DFT results

compound, space group, functional, mean distance from the Hf site to its 6 nearest neighbours [Å]
Hf3SnO8, C2/m, DFT-r2SCAN, 2.080